[HSE06 on r2SCAN geometries] amorphous Ga-Zn mixed oxide with a molar Ga-to-Zn ratio of 2:1, Zn atom (bonded to 4 O; 3.82 Å from the defect) at interstitial H (charge -1; as H on metal; nearest metals Ga at 1.5 Å, Ga at 3.3 Å, Zn at 3.3 Å, Ga at 3.3 Å and Ga at 3.4 Å) (remark: such values missed their lab check; a learned potential made the glass; usually not the lowest form at this charge; includes a lasting rearrangement of the glass; the sign means little, as η is near 1): electric quadrupole interaction constant C_Q(⁶⁷Zn) = 9.6 MHz
[HSE06] wurtzite aluminum nitride, lithium substitutional on aluminum complexed with a calcium substitutional on aluminum, charge -2, spin 1/2, about Cs symmetry, nucleus: Al with 4 N at 1.88 to 1.91 Å, 3.21 Å from the atom with the most spin: ²⁷Al CQ = 2.49 MHz, electric field gradient asymmetry parameter = 0.80, spin density integrated over the atom's Voronoi cell = -0.001 electrons
[rev-vdW-DF2] Si(001)-(2×1) surface terminated with hydrogen except at the reaction site, band of the bend of SiH bonded to three Si (2 modes per cell) beside the reacting site before the step H2O(g) → OH* + H* (at the two atoms of one dimer (bare Si and bare Ge)), in-plane cell area of 2.4 nm² (remark: not checked against measurements): per-cell infrared absorption intensity for light polarized normal to the surface = 0.2 km/mol
[r2SCAN+rVV10] adsorbate-free Pd(111), surface Pd atom (bonded to H and 9 Pd; level with the adsorbate-free surface's top heavy atom; one of 2 alike) beside reacted SiH(NMe2)3 (split into C6H18N3Si (on Pd) and H (on Pd)), at a coverage of 0.95/nm² (remark: other products may be lower): internuclear distance of the palladium-hydrogen bond = 1.79 Å, shortest Pd-Pd bond distance = 2.70 Å, longest Pd–Pd bond length = 2.83 Å
[HSE06-D3(BJ)//r2SCAN+rVV10] β-phase Si₃N₄(0001) with surface group densities of 6.0 nm⁻² (NH₂) and 6.0 nm⁻² (NH), reaction N-SiHCl2* + NH2 → N-SiHCl(NH2)* + Cl (ligand's substitution by a radical; following N-H* + SiHCl3 → N-SiHCl2* + HCl; the grafted Si is bonded to one NH of the surface), A = 1.50 nm² per surface cell (remark: not checked against measurements; an electron probably moves on adsorption; its electronic state is in doubt; the surface has already gained unpaired spins): adsorption energy prior to reaction, negative for binding = -0.44 eV
[rev-vdW-DF2] subsurface F interstitial in CoSi₂(110) (Co/Si termination), most favorable subsurface site in the top 2.15 Å for the most weakly adsorbed atom at a coverage of 4.9 F atoms per nm² (4 per supercell), the rest left on the surface (remark: metastable, as a structure with a displaced host atom lies over 1 eV lower): signed vertical distance of F above the clean slab's top atoms = -1.83 Å, minimum F–Si interatomic distance = 1.82 Å, minimum F–Co interatomic distance = 1.94 Å, distance d_F–F to the nearest neighbouring F of the overlayer = 4.06 Å, partial charge on F from Bader analysis = -0.95 e
[PBEsol ΔSCF on r2SCAN+rVV10 geometries] clean GaN(101̄0) slab, N atom (in H3N2; bonded to H and N, and to Ga of the surface) of the adsorbed product of the step N2H4 → NHNH2* + H* (N2H4 dissociates at a bond to H), at a coverage of 1.01/nm² (remark: not checked against measurements; the product may have lower forms): ΔBE(N 1s) vs. N bonded to 2 H and N in N₂H₄(g) = -2.17 eV
[binary-encounter-Bethe (BEB) theory on G0W0 levels//ωB97X-D3(BJ)] gaseous Co(allyl)(CO), name: (allyl)(carbonyl)cobalt (remark: not checked against measurements): total electron-impact ionization cross section Q_ion(8 eV) = 0.111 Å², total electron-impact ionization cross section Q_ion(10 eV) = 0.653 Å², total electron-impact ionization cross section Q_ion(12 eV) = 1.38 Å², total electron-impact ionization cross section Q_ion(15 eV) = 2.77 Å², total electron-impact ionization cross section Q_ion(20 eV) = 5.67 Å², total electron-impact ionization cross section Q_ion(30 eV) = 10.2 Å²
[LC-ωPBE-D3(BJ)/SMD//B3LYP-D4] the aqueous cleavage of the Si-Ge bond of Si(GeH3)(OH)2-GeH3 (a cluster model of SiGe) by HF2⁻, 1 further explicit water, etchant at 1 mol/L, associative path (remark: this method missed its lab check; with so few waters the separated reactants lie too high, so the etchant seems too reactive): relative Gibbs energy of the pre-reactive complex (25 °C, separated reactants as zero) = 12.0 kJ mol⁻¹, G(TS1) − G(separated reactants) for Si–F formation at 25 °C = 53.5 kJ mol⁻¹, ΔG of the first intermediate (adduct) vs. separated reactants at 25 °C = 33.9 kJ mol⁻¹, Gibbs energy of the Si–Ge cleavage transition state (TS2) at 25 °C measured from the reactants at infinite separation = 64.2 kJ mol⁻¹, second-intermediate free energy referenced to the free reactants (bond broken, entering group bonded to the centre, 25 °C) = 42.4 kJ mol⁻¹, TS3 Gibbs energy vs. free reactants (2 H transfers, 25 °C) = 39.1 kJ mol⁻¹
[PBEsol on HSE06 geometries] zircon-type hafnium silicate, nickel substitutional on hafnium, charge -1, spin 3/2, about Cs symmetry, nucleus: O with 1 Si at 1.62 Å, 1 Ni at 2.13 Å and 1 Hf at 2.21 Å, 2.13 Å from the atom with the most spin: isotropic part of the ¹⁷O hyperfine tensor = -19.2 MHz, anisotropic ¹⁷O hyperfine coupling constant b (A∥ = a + 2b) = -4.29 MHz, ¹⁷O quadrupolar coupling constant CQ = 3.60 MHz, spin density integrated over the atom's Voronoi cell = 0.071 electrons
[PBEsol ΔSCF on r2SCAN+rVV10 geometries] adsorbate-free Cu(111), Si atom (bonded to 2 F, and to 3 Cu of the surface) of intact adsorbed SiF2, at a coverage of 1.14/nm² (remark: not checked against measurements): Si 2p3/2 BE shift from Si with 2 bonded F neighbors in SiF₂ vapor (WF of the adsorbate-free surface added) = -4.32 eV
[HSE06 ΔSCF on r2SCAN+rVV10 geometries] low-cristobalite SiO₂ (101) facet terminated by single silanols at 4.9/nm², surface O atom (bonded to H and Si, and to Zr of the adsorbate; level with the adsorbate-free surface's top heavy atom) beside intact adsorbed Zr(OiPr)4, at a coverage of 0.61/nm² (remark: its lab check passed, but had no case like this; at best metastable, as a reacted form is lower): O 1s BE (vs. E_vac of the adsorbate-free surface, one-point calibration to experiment) = 538.78 eV, oxygen 1s core-electron binding energy shift (ΔCEBE) from the same level in the substrate = 0.83 eV
[r2SCAN] a Ga vacancy near the interface of pseudomorphic Al0.25Ga0.75N on GaN(0001), 3.6 Å into the GaN from interface 1, the Ga face, (0001), of GaN against Al0.25Ga0.75N, at a site bonded to 4 N (remark: one site in one model; the defect moves or rebonds away from this site; includes a wider rearrangement of the stack; the same calculation in HSE06 missed its lab check): disproportionation energy U_eff for 2 D^q → D^(q+1) + D^(q−1), q = +3 = 0.80 eV
[r2SCAN] ferroelectric orthorhombic hafnium oxide, scandium substitutional on hafnium complexed with a nitrogen substitutional on oxygen, charge +1, at a 3-fold site of O, C1 symmetry, atom: the defect's N, with 1 O, 1 Sc and 1 Hf as neighbours: Einstein wavenumber ν̃_E in the stiffest direction with the remaining atoms held fixed = 735 1/cm, Einstein-oscillator wavenumber ν̃_E for one atom vibrating along its second-stiffest axis in an otherwise rigid lattice = 634 1/cm, ν̃_E (softest axis, all other atoms fixed) = 335 1/cm
[unimolecular rate theory on PBE0-D3(BJ)] gaseous Al(N(CH3)2)2(Me-amd), 10 Pa in 100 Pa of N2, Me-amd: N,N'-dimethylacetamidinate (remark: the same calculation in ωB97M-V missed its lab check on main-group rates): lg(k/s⁻¹) at 400 °C, total for one-step unimolecular decomposition = -1.0
[ωB97M-V/SMD//B3LYP-D4] aqueous-phase reaction of H₃PO₄ with GeH(GeH₃)₂–OH (germanium cluster model) that breaks the Ge–O bond, extra explicit waters: 3, etchant: 1 M, mechanism: associative (remark: this method missed its lab check; the change with temperature is unreliable; rough, as its top isn't a saddle): lg(k/s⁻¹) per bond from Eyring theory at 80 °C and c(etchant) = 1 mol/L = 3.9, lg(k/s⁻¹) per bond from Eyring theory at 160 °C and c(etchant) = 1 mol/L = 3.9
[r2SCAN molecular dynamics] clean (100) surface of tungsten, one impact of a neutral 25 eV He atom, normally incident, aimed 1.18 Å from one top-layer W atom and 1.79 Å from another, substrate temperature 0 K, depths relative to the highest substrate atom, negative above it (remark: one trajectory, not a mean): Ek(projectile) at t = 0.4 fs = 24.95 eV, Ek(projectile) at t = 2.3 fs = 24.82 eV, Ek(projectile) at t = 4.1 fs = 24.49 eV, Ek(projectile) at t = 6 fs = 23.53 eV, Ek(projectile) at t = 8 fs = 19.37 eV, Ek(projectile) at t = 10.3 fs = 16.76 eV
[ωB97M-V/SMD//B3LYP-D4 with 12 explicit outer waters plus a DLPNO-CCSD(T) correction found without them] the aqueous equilibrium [VO(C2H5NO2)(OH)2(H2O)2]⁺ + C2H5NO2 ⇌ [VO2(C2H5NO2)2(H2O)]⁺ + 2 H2O, ligand, in any protonation state: glycinate (remark: not checked against measurements, and ωB97M-V/SMD's mean absolute error on binding constants is 2.5 log units): logarithmic equilibrium constant log K at 25 °C = 7.2
[PBEsol ΔSCF on r2SCAN+rVV10 geometries] bare NiSi(010), in the setting Pnma, whose b is the shortest axis, C atom (bonded to H and 2 C, and to Ni of the surface; one of 2 alike) of intact adsorbed pyridine, coverage 0.89 per nm² (remark: not checked against measurements; the thin slab distorts; the surface is metastable, as it has a lower form): core-level C 1s binding-energy shift (relative to C bonded to H and 2 C in gaseous pyridine, a mean over 2 such atoms, after adding the adsorbate-free surface's work function) = -1.61 eV
[r2SCAN] amorphous In-Ga oxide (In:Ga = 2:1), O atom (bonded to 2 In and 1 Ga; 3.64 Å from the defect) at interstitial H (charge +1; as a hydroxyl; nearest metals Ga at 2.3 Å, In at 2.4 Å, Ga at 2.6 Å, In at 3.0 Å and In at 3.4 Å) (remark: such values missed their lab check; a learned potential made the glass): ¹⁷O C_Q = 5.30 MHz, quadrupolar asymmetry parameter ηQ = 0.20
[r2SCAN] amorphous Ga-Zn oxide (Ga:Zn = 5:1), H atom (no metal; nearest O at 2.62 and 2.70 Å; H at 0.746 Å) at an O vacancy with two H 2.3 and 2.4 Å away (charge +1; as H2; the missing O was bonded to 3 Ga; the metals nearest to the vacant site are Ga at 1.7 Å, Ga at 2.6 Å, Ga at 2.8 Å, Ga at 2.9 Å and Ga at 3.4 Å) (remark: a learned potential made the glass; this form is never the stable one in HSE06): integrated s spin density within the atom's PAW sphere = 0.003 electrons
[DD-RSH-CAM] cubic Ga₃AlP₄ in P4̄3m, No. 215, bismuth substitutional on aluminum, ordered alloy: ZPL energy for hole capture by the 0 charge state = 1.33 eV, dFC (hole capture, initial charge state 0) = 0.15 eV, mean phonon energy ħω for hole capture at q = 0 = 37 meV, lower-bound estimate of the Huang–Rhys parameter S for hole trapping in charge state 0 = 3.9, classical energy barrier for hole capture by multiphonon emission at charge 0 = 2.40 eV, photoluminescence peak energy for radiative recombination of a valence-band hole with the defect in charge state 0 = 1.18 eV
[HSE06] single Zr atom adsorbed on a suspended h-BN monolayer (remark: not checked against measurements): binding energy of the free neutral atom to the sheet (positive if bound) = 0.69 eV
[harmonic transition-state theory on rev-vdW-DF2] reaction Rh(Cp)* → Rh(cyclo[CCHCHCHCH])* + H* on Rh(100) (remark: this method missed its lab check on barriers): base-10 logarithm of the forward reaction rate constant in s⁻¹ at 200 °C = 5.6, base-10 logarithm of the forward reaction rate constant in s⁻¹ at 300 °C = 6.8, base-10 logarithm of the forward reaction rate constant in s⁻¹ at 400 °C = 7.6
[LAK on r2SCAN geometries] amorphous mixed oxide of indium, gallium and zinc in the atomic proportions 1:4:1, Ga atom (bonded to 5 O; to 4 O without the defect; 2.53 Å from the defect) at interstitial H (charge -1; as a hydroxyl; nearest metals Ga at 2.3 Å, Ga at 2.5 Å, Ga at 2.5 Å, Ga at 2.6 Å and Ga at 2.7 Å) (remark: such values missed their lab check; a learned potential made the glass; it may ionize in a larger cell; metals trap two of the electrons, and in HSE06 such forms are almost never as stable as charge +1): ⁷¹Ga NMR quadrupolar coupling parameter C_Q = -31.5 MHz
[r2SCAN+rVV10 on rescaled r2SCAN geometries] Ta in P42/mnm, interstitial C, most stable site, C next to 7 Ta, C taken from CH4 with release of H2 (remark: the same calculation in r2SCAN missed its lab check on heats of solution): dissolution energy neglecting zero-point vibrations = 0.35 eV, solution energy E_sol with r²SCAN ZPE = -0.21 eV
[r2SCAN] polar orthorhombic Pca21 phase of ZrO₂ in which aluminum replaces 12.5% of the cations, filling consecutive cation planes normal to c one at a time, and 3.12% of the oxygen atoms are removed for charge balance, fully relaxed Zr₂₈Al₄O₆₂ supercell (remark: the polar phase is strongly distorted): mean static dielectric constant at fixed strain = 26.9, εa at fixed strain (static, long axis) = 20.5, clamped static relative permittivity along b = 28.8, static dielectric constant along the polar c axis at fixed strain = 31.3
[rev-vdW-DF2] parallel bilayer of MgBr2 on GaSe midway between AbbA BcA and AbbA CaB stacking, registry given bottom first, anions in caps, strained to a shared lattice constant a (remark: not checked against measurements; sensitive to the choice of valence shells): stacking energy relative to AbbA BcA = 11.86 meV per unit cell, interlayer distance between facing atomic planes = 3.374 Å
[r2SCAN] amorphous In-Zn mixed oxide with a molar In-to-Zn ratio of 2:1, O atom (bonded to 3 In and 1 Zn; 3.59 Å from the defect) at an O vacancy holding two H (charge +2; as one H on metal and a hydroxyl; the missing O was bonded to 4 In; nearest metals In at 2.1 Å, In at 2.3 Å, In at 2.3 Å, In at 2.7 Å and Zn at 3.7 Å) (remark: such values missed their lab check; a learned potential made the glass): ¹⁷O C_Q = 0.96 MHz, quadrupolar asymmetry parameter ηQ = 0.56
[r2SCAN] cubic ruthenium aluminide in Pm3̄m, No. 221, rearranged defect that replaces one Al with O (remark: not checked against measurements; it's magnetic in only some functionals): formation energy relative to that of off-center O on Al's site = -0.78 eV
[r2SCAN+rVV10] (001) surface of monoclinic WO₃, bare at first, then loaded with 0.9 HF per nm², surface area of 1.08 nm² per cell (remark: from a provisional projection): mean F–W bond ICOHP for added F coordinated by 1 H and 1 W atoms = -1.78 eV, ⟨ICOBI⟩_F–W bond order for added F with 1 H and 1 W neighbours = 0.17, F–H ICOHP averaged over added F coordinated to 1 H and 1 W = -8.33 eV, mean ICOBI(F–H) bond order, added F bonded to 1 H and 1 W = 0.56
[DD-PBE0 on HSE06 geometries] bixbyite indium oxide, zinc substitutional on indium complexed with a titanium substitutional on indium, charge +1, spin 1/2, on the In site with 6 O at a mean 2.19 Å and the In site with 6 O at a mean 2.19 Å, about C1 symmetry, nucleus: O with 4 In at 2.15 to 2.29 Å, 2.66 Å from the atom with the most spin (remark: a lower, rearranged state exists): isotropic part of the ¹⁷O hyperfine tensor = -12.2 MHz, anisotropic ¹⁷O hyperfine coupling constant b (A∥ = a + 2b) = -16.2 MHz, ¹⁷O quadrupolar coupling constant CQ = -1.27 MHz, spin density integrated over the atom's Voronoi cell = 0.091 electrons